Computed values

The (Va(As)–C(As)) defect complex in ZB gallium monoarsenide (in the q = 0 charge state) was studied in r2SCAN meta-GGA, where its net Bader charge of one gallium atom located 1.6 Å from the centre of the defect equals 0.79 e, its net Bader charge of one gallium atom located 2.8 Å from the centre of the defect equals 0.82 e, its net Bader charge of one gallium atom located 2.9 Å from the centre of the defect equals 0.83 e, its net Bader charge of one gallium atom located 3.0 Å from the centre of the defect equals 0.43 e, its net Bader charge of one arsenic atom located 3.2 Å from the centre of the defect equals -0.65 e and its net Bader charge of one gallium atom located 3.5 Å from the centre of the defect equals 0.59 e. The (F(i)–F(i)) defect complex in wurtzite gallium mononitride (in the q = -2 charge state) was studied in r2SCAN meta-GGA, where its ⟨q_Bader⟩ over 2 Ga atoms at 2.9 Å from the defect centre equals 1.63 e, its ⟨q_Bader⟩ over 2 Ga atoms at 3.3 Å from the defect centre equals 1.67 e, its ⟨q_Bader⟩ over 2 N atoms at 3.5 Å from the defect centre equals -1.59 e, its net Bader charge of one nitrogen atom located 4.0 Å from the centre of the defect equals -1.63 e, its net Bader charge of one gallium atom located 4.1 Å from the centre of the defect equals 1.67 e and its ⟨q_Bader⟩ over 2 N atoms at 4.5 Å from the defect centre equals -1.64 e.